With HSE, we obtain for a vacancy of Ga in wurtzite GaN [P63mc] (charge 0, spin 3/2, about C3v symmetry, nucleus: Ga with 4 N at 1.92 to 1.96 Å, 1.92 Å from the atom with the most spin, mean of 6 alike) (remark: the isotropic part lacks core polarization) a ⁶⁹Ga principal hyperfine coupling constant (smallest in magnitude) of -30.0 MHz, an intermediate-magnitude principal value of the ⁶⁹Ga hyperfine tensor of -30.8 MHz and a principal value of A(⁶⁹Ga) with the greatest magnitude of -31.5 MHz.
With HSE, we obtain for a gallium-site vacancy in β-gallium(III) oxide [C2/m, No. 12] (charge 0, spin 1/2, on the Ga site with 4 O at a mean 1.84 Å, about C1 symmetry, nucleus: Ga with 4 O at 1.80 to 1.99 Å, 2.76 Å from the atom with the most spin) (remark: this charge is never the stable one; the isotropic part lacks core polarization) a ⁶⁹Ga principal hyperfine coupling constant (smallest in magnitude) of -24.7 MHz, an intermediate-magnitude principal value of the ⁶⁹Ga hyperfine tensor of -27.5 MHz and a principal value of A(⁶⁹Ga) with the greatest magnitude of -30.2 MHz.